Simulation summary

We ran HSE06 on Al2Cd2O5 (R3m, #160) and found that its N_v*K* (electrons, HSE06) is 1, its HSE06 conduction-band effective mass in the light-mass direction is 0.28 mₑ, its HSE06 electron effective mass along the heaviest direction is 0.36 mₑ, its HSE06 minimum direct CB1–CB2 splitting near the CBM is 1.65 eV, its assured electron complexity factor (HSE06) is 1 and its assured DOS mass m_d* for electrons from HSE06 is 0.32 mₑ.
We ran r2SCAN on a S interstitial in AsSSc2 (R-3m, #166) and found that its binding energy of an extra sulfur atom to the host lattice is -1.77 eV, its relaxation volume of one S interstitial is 36.7 Å3 and its net spin moment change of the simulation cell after inserting one sulfur atom is 0.00 Bohr magnetons.
When Au as a dilute alloying solute in BPt (R-3m, #166) is calculated with r2SCAN, the enthalpy of solution of Au substituting for Pt is 0.84 eV, the solution energy of Au on the Pt site at saturation is 0.84 eV, the ΔV per Au-for-Pt substitution is 1.3 Å3 and the binding energy E_bind of the Au–vacancy pair (Au on the Pt sublattice) is 0.46 eV.
We ran r2SCAN on ScPd3Au2 (Cmmm) and found that its E_f is -0.6 eV per atom.